Calculations on the initial uptake of bis(ethylbenzene)molybdenum with no inhibitor on bare Mo(110) vs. AlN(0001) with every outermost Al atom capped, NH2:NH3 = 3:1 (P_prec = 10 Pa) with transition-state theory on r²SCAN+rVV10 (no better than guessing on published processes) (remark: this method missed its lab check on sticking probabilities; first steps on ideal surfaces, not a film's selectivity; this approach missed its lab check on selectivity; uptake on AlN is rough; uptake on Mo(110) may be too high) yield a log10 of the uptake rate on Mo(110) over that on AlN (150 °C) of 14.8, a log10 of the uptake rate on Mo(110) over that on AlN (250 °C) of 13.3 and a log10 of the uptake rate on Mo(110) over that on AlN (350 °C) of 12.2.